At the r²SCAN+D4 level, hexagonal Sb2Te (space group P-3m1, #164) shows a volume of 32.0 Å³ per atom.